DFT results

r2SCAN run on TiTaAgC (space group R3m) finished: basal-plane ρλ = 37.47 10⁻¹⁶ Ω m², ρλ figure of merit for c-axis transport = 52.97 10⁻¹⁶ Ω m²